Relaxed structures from a DFT study of Te on As's site at the As core of the perfect 60° dislocation in GaAs (F-43m)

They can include metastable forms and reference structures, such as a clean host or a free molecule. Learned potentials proposed many of the starting structures, and made any amorphous part.

The defect in the dipole's cell (As287Ga288Te, net moment 0.9 μB), relaxed in r2SCAN:
576
Lattice="18.9511 -19.7375 -0.8986 22.6495 19.7375 0.508 0 0 16.0337" pbc="T T T"
As 24.824 -0.433 -0.23
As 23.017 -3.708 0.009
Ga 18.339 -2.88 -0.002
Ga 25.323 -2.87 0.01
Ga 23.18 -6.17 0.139
As 16.103 -3.754 0.084
As 20.633 -16.859 0.207
Ga 23.001 -16.011 0.203
As 23.178 -13.552 0.233
As 25.605 -10.273 0.228
Ga 20.924 -9.449 0.22
As 20.873 -6.99 0.161
As 27.959 -6.921 0.205
Ga 16.268 -6.195 0.222
As 30.34 -3.436 0.183
Ga 16.118 -16.033 0.265
As 16.274 -13.579 0.325
Ga 25.535 -12.759 0.25
Ga 18.575 -12.737 0.263
As 18.621 -10.283 0.264
Ga 27.953 -9.436 0.272
Ga 30.301 -5.987 0.276
Ga 14.068 -9.48 0.384
As 14.011 -7.057 0.388
Ga 11.645 -3.014 0.418
As 11.133 -0.636 0.397
As 11.786 -10.291 0.51
Ga 32.876 -2.737 0.496
Ga 9.476 -6.376 0.62
As 7.162 -7.053 0.724
As 9.473 -3.992 0.742
As 40.422 -0.435 0.661
As 33.509 -0.317 0.732
Ga 35.914 0.444 0.686
As 36.461 2.868 0.835
Ga 5.14 -2.901 0.871
Ga 8.028 0.083 1.044
Ga 1.185 0.443 1.046
Ga 32.137 3.966 1.009
Ga 34.444 7.04 0.96
As 5.615 -0.476 1.066
Te 8.856 2.712 1.125
As 32.132 6.356 1.062
As 29.901 3.111 1.152
Ga 27.565 7.075 1.246
Ga 29.816 10.277 1.165
Ga 11.668 3.576 1.302
As 11.351 6.06 1.259
Ga 13.697 6.962 1.337
As 13.672 9.468 1.28
As 27.524 9.495 1.261
Ga 25.323 13.575 1.341
Ga 25.453 3.741 1.412
As 18.416 6.154 1.413
As 25.318 6.187 1.355
Ga 20.721 6.983 1.407
As 20.673 9.443 1.38
Ga 16.018 10.285 1.353
Ga 22.976 10.277 1.353
As 23.022 12.733 1.382
As 16.069 12.768 1.357
Ga 18.428 13.562 1.399
As 25.479 16.025 1.418
As 16.275 2.838 1.474
As 23.218 2.86 1.507
Ga 18.576 3.689 1.498
As 18.621 16.024 1.459
Ga 20.991 16.865 1.467
As 14.462 -0.545 1.555
Ga 16.692 0.388 1.674
Ga 23.624 0.42 1.733
As 21.367 -0.44 1.751
As 28.275 -0.358 1.772
As 19.521 -3.716 2.024
Ga 21.798 -2.881 1.984
Ga 30.275 0.894 2.047
As 26.606 -3.656 2.057
Ga 14.938 -2.936 2.073
Ga 28.952 -2.768 2.119
Ga 19.526 -16.019 2.221
Ga 22.03 -12.728 2.243
As 22.09 -10.265 2.227
Ga 24.419 -9.449 2.223
As 17.42 -7.012 2.226
As 24.389 -6.976 2.158
Ga 19.698 -6.17 2.157
Ga 26.716 -6.134 2.184
As 17.195 -16.881 2.256
As 19.704 -13.562 2.26
Ga 15.178 -12.728 2.344
As 29.121 -10.313 2.296
Ga 17.481 -9.458 2.274
As 31.478 -6.883 2.311
As 15.198 -10.294 2.373
Ga 12.871 -6.266 2.41
As 12.752 -3.851 2.398
Ga 10.64 -9.525 2.538
Ga 33.857 -6.118 2.457
As 34.018 -3.636 2.506
As 10.615 -7.127 2.596
Ga 36.45 -2.861 2.57
As 36.973 -0.431 2.68
Ga 39.348 0.422 2.676
Ga 6.072 -6.218 2.754
Ga 8.457 -3.126 2.797
Ga 32.57 0.725 2.779
As 6.151 -3.786 2.854
Ga 35.46 3.786 2.86
As 35.539 6.209 2.942
As 2.252 -0.415 3.048
As 33.17 3.082 2.981
As 9.031 -0.754 3.113
Ga 4.621 0.427 3.097
As 5.159 2.863 3.113
Ga 30.997 7.113 3.09
As 30.966 9.515 3.146
Ga 28.765 3.905 3.173
As 7.756 6.138 3.167
As 28.719 6.313 3.233
Ga 7.549 3.674 3.285
Ga 10.15 6.901 3.258
Ga 12.494 10.328 3.267
Ga 26.395 10.302 3.281
As 26.423 12.738 3.329
Ga 13.172 0.219 3.444
As 12.738 2.708 3.369
As 26.602 2.913 3.422
As 14.899 6.133 3.368
As 21.889 6.159 3.417
Ga 17.226 6.976 3.406
Ga 24.167 7.006 3.364
As 17.189 9.45 3.367
As 24.115 9.455 3.35
Ga 19.517 10.267 3.385
As 19.573 12.732 3.401
Ga 21.9 13.564 3.397
Ga 24.422 16.885 3.443
As 19.778 2.858 3.529
Ga 15.049 3.651 3.454
Ga 22.051 3.703 3.497
As 22.091 16.023 3.461
As 17.906 -0.445 3.725
Ga 20.167 0.411 3.716
Ga 27.047 0.496 3.725
As 24.824 -0.432 3.779
As 23.017 -3.708 4.017
Ga 18.34 -2.88 4.007
Ga 25.323 -2.869 4.018
Ga 23.18 -6.17 4.147
As 16.103 -3.754 4.096
As 20.627 -16.859 4.219
Ga 22.995 -16.019 4.231
As 23.183 -13.554 4.244
As 25.604 -10.265 4.24
Ga 20.924 -9.449 4.229
As 20.873 -6.989 4.169
As 27.959 -6.918 4.213
Ga 16.268 -6.195 4.231
As 30.34 -3.435 4.192
Ga 16.118 -16.033 4.274
As 16.274 -13.579 4.333
Ga 18.575 -12.737 4.273
Ga 25.543 -12.748 4.273
As 18.621 -10.282 4.273
Ga 27.953 -9.433 4.283
Ga 30.301 -5.985 4.285
Ga 14.068 -9.48 4.393
As 14.012 -7.057 4.397
Ga 11.648 -3.02 4.424
As 11.139 -0.641 4.384
As 11.786 -10.291 4.519
Ga 32.877 -2.737 4.505
Ga 9.478 -6.381 4.631
As 7.163 -7.053 4.734
As 40.42 -0.435 4.672
As 33.509 -0.317 4.741
Ga 35.914 0.444 4.695
As 9.478 -3.999 4.757
As 36.461 2.868 4.843
Ga 5.161 -2.869 4.885
Ga 32.137 3.966 5.017
Ga 34.444 7.04 4.968
As 5.699 -0.449 5.086
Ga 8.115 0.324 5.085
Ga 1.183 0.441 5.061
As 32.132 6.356 5.07
As 8.823 2.733 5.171
As 29.901 3.112 5.16
Ga 29.816 10.276 5.174
Ga 11.374 3.476 5.3
As 11.326 6.014 5.273
Ga 13.668 6.935 5.347
Ga 27.565 7.075 5.255
As 13.663 9.451 5.289
As 27.524 9.495 5.27
Ga 25.453 3.741 5.421
As 18.417 6.155 5.424
As 25.318 6.187 5.364
Ga 20.722 6.984 5.417
As 20.675 9.445 5.389
Ga 16.009 10.277 5.362
Ga 22.978 10.281 5.363
As 23.027 12.737 5.391
As 16.066 12.763 5.366
Ga 18.425 13.559 5.408
Ga 25.329 13.585 5.35
As 25.496 16.037 5.429
As 16.28 2.837 5.496
As 23.218 2.86 5.516
Ga 18.579 3.69 5.513
As 18.62 16.022 5.468
Ga 20.99 16.864 5.477
As 14.453 -0.541 5.569
Ga 16.687 0.386 5.683
Ga 23.624 0.42 5.742
As 21.367 -0.44 5.76
As 28.275 -0.358 5.78
As 19.521 -3.715 6.033
Ga 21.798 -2.881 5.992
As 26.606 -3.655 6.066
Ga 14.936 -2.932 6.083
Ga 28.952 -2.767 6.127
Ga 30.275 0.895 6.055
Ga 19.522 -16.019 6.232
Ga 22.032 -12.728 6.25
As 22.09 -10.264 6.235
Ga 24.418 -9.446 6.234
As 17.42 -7.012 6.235
As 24.388 -6.973 6.168
Ga 19.698 -6.169 6.166
Ga 26.716 -6.133 6.193
As 17.192 -16.881 6.266
As 19.705 -13.561 6.269
As 29.12 -10.314 6.305
Ga 17.481 -9.457 6.282
As 31.478 -6.885 6.319
Ga 15.178 -12.728 6.352
As 15.198 -10.293 6.381
Ga 12.871 -6.265 6.419
As 12.751 -3.851 6.408
Ga 10.641 -9.527 6.547
Ga 33.855 -6.119 6.465
As 34.017 -3.637 6.515
As 10.617 -7.128 6.607
Ga 36.449 -2.862 6.579
As 36.971 -0.432 6.689
Ga 39.345 0.422 6.685
Ga 6.073 -6.213 6.762
Ga 8.458 -3.103 6.798
Ga 32.57 0.725 6.787
As 6.157 -3.781 6.863
Ga 35.459 3.786 6.868
As 33.17 3.082 6.989
As 35.539 6.209 6.95
As 9.043 -0.734 7.103
As 2.263 -0.416 7.053
Ga 4.636 0.435 7.087
As 5.195 2.862 7.115
Ga 30.997 7.113 7.099
Ga 7.641 3.622 7.161
Ga 28.766 3.905 7.181
As 7.758 6.113 7.171
As 28.719 6.312 7.242
As 30.967 9.515 7.155
As 12.678 2.708 7.333
Ga 10.137 6.899 7.254
Ga 12.491 10.326 7.273
Ga 26.396 10.304 7.29
As 26.425 12.74 7.337
As 26.603 2.913 7.43
Ga 14.999 3.642 7.447
As 14.887 6.125 7.374
As 21.89 6.16 7.426
Ga 17.216 6.97 7.414
Ga 24.168 7.006 7.373
As 17.185 9.445 7.375
As 24.116 9.456 7.359
Ga 19.513 10.265 7.393
As 19.573 12.73 7.409
Ga 21.9 13.564 7.405
Ga 24.426 16.887 7.449
Ga 13.151 0.237 7.451
As 19.779 2.858 7.54
Ga 22.052 3.704 7.507
As 22.093 16.022 7.469
As 17.902 -0.445 7.734
Ga 20.164 0.41 7.725
Ga 27.048 0.496 7.734
As 24.825 -0.432 7.788
As 23.016 -3.706 8.026
Ga 18.339 -2.879 8.016
Ga 25.323 -2.869 8.027
As 16.102 -3.752 8.104
As 20.635 -16.86 8.223
Ga 23.01 -16.023 8.219
As 23.185 -13.557 8.249
As 25.605 -10.272 8.245
Ga 20.923 -9.448 8.236
As 20.873 -6.989 8.178
As 27.958 -6.918 8.221
Ga 16.268 -6.193 8.24
Ga 23.179 -6.167 8.155
As 30.34 -3.435 8.2
Ga 16.114 -16.032 8.282
As 16.273 -13.578 8.341
Ga 25.547 -12.76 8.267
Ga 18.574 -12.736 8.28
As 18.621 -10.281 8.281
Ga 27.951 -9.433 8.288
Ga 30.301 -5.986 8.293
Ga 14.068 -9.48 8.401
As 14.012 -7.057 8.405
Ga 11.644 -3.019 8.432
As 11.134 -0.644 8.399
As 11.787 -10.293 8.527
Ga 32.875 -2.737 8.513
Ga 9.475 -6.375 8.636
As 7.163 -7.053 8.741
As 40.422 -0.436 8.678
As 33.507 -0.317 8.749
Ga 35.912 0.444 8.703
As 9.471 -3.991 8.759
Ga 5.163 -2.862 8.891
As 36.458 2.868 8.852
Ga 32.137 3.966 9.026
Ga 34.444 7.038 8.977
As 5.703 -0.444 9.087
Ga 8.126 0.327 9.084
Ga 1.187 0.442 9.062
As 32.132 6.356 9.079
As 8.821 2.738 9.152
As 29.901 3.111 9.169
Ga 29.816 10.277 9.182
Ga 11.36 3.457 9.296
As 11.319 6.005 9.272
Ga 27.566 7.075 9.263
As 13.661 9.448 9.296
As 27.524 9.495 9.277
Ga 25.455 3.741 9.43
As 18.412 6.153 9.43
As 25.319 6.187 9.372
Ga 13.657 6.93 9.352
Ga 20.719 6.983 9.424
As 20.673 9.443 9.397
Ga 16.007 10.275 9.37
Ga 22.977 10.28 9.37
As 23.027 12.737 9.399
As 16.065 12.761 9.373
Ga 18.424 13.558 9.416
Ga 25.33 13.586 9.358
As 25.499 16.038 9.436
As 16.26 2.836 9.49
As 23.22 2.859 9.524
Ga 18.564 3.688 9.516
As 18.62 16.022 9.475
Ga 20.991 16.864 9.483
As 14.445 -0.54 9.572
Ga 16.678 0.387 9.691
Ga 23.624 0.419 9.75
As 21.367 -0.441 9.768
As 28.275 -0.358 9.789
As 19.521 -3.715 10.041
Ga 21.797 -2.881 10.001
As 26.606 -3.655 10.074
Ga 14.933 -2.929 10.09
Ga 28.952 -2.767 10.136
Ga 30.275 0.895 10.065
Ga 19.521 -16.019 10.23
As 22.089 -10.264 10.242
Ga 24.418 -9.446 10.235
As 17.42 -7.011 10.244
As 24.388 -6.973 10.174
Ga 19.698 -6.169 10.174
Ga 26.716 -6.133 10.201
As 17.191 -16.881 10.271
As 19.704 -13.561 10.275
Ga 22.031 -12.728 10.251
As 29.12 -10.314 10.31
Ga 17.481 -9.457 10.291
As 31.477 -6.885 10.327
Ga 15.178 -12.728 10.361
As 15.198 -10.293 10.391
Ga 12.871 -6.266 10.427
As 12.75 -3.852 10.414
Ga 33.855 -6.119 10.473
As 34.016 -3.637 10.522
Ga 10.641 -9.528 10.553
As 10.617 -7.13 10.61
Ga 36.449 -2.862 10.586
As 36.97 -0.432 10.695
Ga 39.345 0.422 10.689
Ga 6.073 -6.214 10.769
Ga 8.457 -3.101 10.803
Ga 32.57 0.725 10.796
As 6.156 -3.781 10.868
Ga 35.46 3.786 10.877
As 33.17 3.082 10.998
As 35.539 6.209 10.96
As 9.043 -0.732 11.109
As 2.262 -0.416 11.059
Ga 4.634 0.435 11.082
As 5.192 2.862 11.116
Ga 7.637 3.622 11.132
Ga 30.997 7.113 11.107
Ga 28.766 3.904 11.19
As 7.757 6.113 11.174
As 28.719 6.312 11.25
Ga 10.136 6.898 11.248
As 30.966 9.514 11.163
As 12.674 2.706 11.336
Ga 12.49 10.326 11.279
Ga 26.396 10.304 11.297
As 26.425 12.74 11.345
As 26.603 2.912 11.439
As 14.886 6.125 11.378
As 21.889 6.159 11.432
Ga 17.215 6.969 11.42
Ga 24.168 7.006 11.38
As 17.184 9.444 11.382
As 24.116 9.455 11.366
Ga 19.513 10.265 11.401
As 19.572 12.729 11.417
Ga 21.9 13.564 11.412
Ga 13.148 0.236 11.459
As 19.778 2.857 11.54
Ga 14.997 3.641 11.45
Ga 22.051 3.703 11.511
As 22.093 16.022 11.477
Ga 24.425 16.887 11.454
As 17.901 -0.445 11.74
Ga 20.163 0.41 11.732
Ga 27.048 0.496 11.742
As 24.825 -0.433 11.796
As 23.017 -3.708 12.034
Ga 18.338 -2.88 12.023
Ga 25.323 -2.87 12.035
As 16.101 -3.752 12.111
As 20.624 -16.86 12.226
Ga 22.99 -16.019 12.208
As 25.603 -10.265 12.25
Ga 20.924 -9.449 12.244
As 20.873 -6.99 12.186
As 27.959 -6.919 12.23
Ga 16.267 -6.193 12.248
Ga 23.18 -6.17 12.164
As 30.34 -3.435 12.208
Ga 16.118 -16.033 12.29
As 16.274 -13.579 12.35
As 23.181 -13.555 12.254
Ga 18.575 -12.737 12.287
Ga 25.541 -12.748 12.259
As 18.621 -10.283 12.289
Ga 27.953 -9.434 12.294
Ga 30.301 -5.986 12.301
Ga 14.067 -9.479 12.41
As 14.011 -7.056 12.415
Ga 11.645 -3.021 12.439
As 11.131 -0.646 12.41
As 11.786 -10.291 12.536
Ga 32.876 -2.737 12.521
Ga 9.476 -6.385 12.64
As 7.162 -7.055 12.749
As 40.418 -0.436 12.684
Ga 35.914 0.444 12.711
As 9.475 -4.003 12.756
As 33.509 -0.317 12.758
Ga 5.161 -2.871 12.897
As 36.461 2.868 12.861
Ga 32.137 3.966 13.035
Ga 34.444 7.04 12.986
As 5.693 -0.451 13.086
Ga 8.103 0.324 13.08
Ga 1.18 0.441 13.063
As 8.818 2.733 13.13
As 32.132 6.356 13.087
As 29.901 3.111 13.178
Ga 29.815 10.275 13.189
Ga 11.37 3.473 13.297
As 11.325 6.012 13.272
Ga 27.565 7.074 13.271
As 13.663 9.45 13.303
As 27.523 9.494 13.285
Ga 25.453 3.741 13.438
As 18.416 6.154 13.437
As 25.318 6.186 13.38
Ga 13.667 6.934 13.359
Ga 20.721 6.984 13.432
As 20.674 9.444 13.404
Ga 16.009 10.276 13.378
Ga 22.977 10.28 13.378
As 23.027 12.737 13.406
As 16.065 12.762 13.381
Ga 18.424 13.559 13.424
Ga 25.329 13.584 13.366
As 25.496 16.036 13.443
As 16.278 2.835 13.485
As 23.218 2.859 13.531
Ga 18.577 3.689 13.519
As 18.619 16.022 13.483
Ga 20.989 16.864 13.49
As 14.448 -0.541 13.579
Ga 16.682 0.385 13.698
As 21.367 -0.441 13.775
As 28.275 -0.358 13.797
Ga 23.623 0.42 13.757
As 19.521 -3.715 14.049
Ga 21.797 -2.881 14.009
As 26.606 -3.656 14.083
Ga 14.933 -2.93 14.098
Ga 28.952 -2.768 14.144
Ga 30.275 0.895 14.073
Ga 19.526 -16.019 14.243
Ga 24.419 -9.449 14.247
As 24.388 -6.975 14.184
Ga 19.698 -6.17 14.182
Ga 26.716 -6.134 14.209
As 17.195 -16.882 14.281
As 19.704 -13.562 14.284
Ga 22.03 -12.728 14.258
As 22.089 -10.265 14.25
As 29.12 -10.315 14.32
Ga 17.481 -9.458 14.299
As 17.42 -7.012 14.251
As 31.478 -6.884 14.335
Ga 15.178 -12.728 14.369
As 15.198 -10.294 14.399
Ga 12.869 -6.263 14.437
As 12.748 -3.848 14.425
Ga 33.856 -6.118 14.481
As 34.017 -3.637 14.531
Ga 10.64 -9.525 14.563
As 10.615 -7.126 14.621
Ga 36.45 -2.862 14.595
As 36.972 -0.431 14.705
Ga 39.347 0.422 14.699
Ga 6.074 -6.216 14.777
Ga 8.468 -3.124 14.8
Ga 32.571 0.725 14.804
As 6.159 -3.783 14.875
Ga 35.46 3.786 14.885
As 33.17 3.082 15.007
Ga 7.537 3.675 15.002
As 35.539 6.209 14.968
As 9.073 -0.755 15.079
As 2.247 -0.417 15.064
Ga 4.615 0.424 15.072
As 5.151 2.861 15.116
Ga 30.997 7.113 15.115
Ga 28.765 3.904 15.198
As 7.751 6.136 15.176
Ga 10.148 6.898 15.246
As 30.966 9.515 15.172
As 12.729 2.706 15.315
As 28.719 6.312 15.258
Ga 12.493 10.327 15.285
Ga 26.396 10.303 15.306
As 26.602 2.912 15.447
Ga 15.042 3.647 15.449
As 14.897 6.13 15.386
As 21.889 6.159 15.441
Ga 17.225 6.974 15.428
Ga 24.168 7.006 15.389
As 17.188 9.449 15.39
As 24.115 9.455 15.375
Ga 19.516 10.266 15.409
As 19.572 12.731 15.425
As 26.425 12.739 15.353
Ga 21.899 13.563 15.42
Ga 13.162 0.221 15.478
Ga 22.051 3.703 15.521
As 22.089 16.022 15.484
Ga 24.42 16.883 15.46
As 19.778 2.858 15.55
As 17.905 -0.445 15.747
Ga 20.166 0.411 15.74
Ga 27.048 0.495 15.75
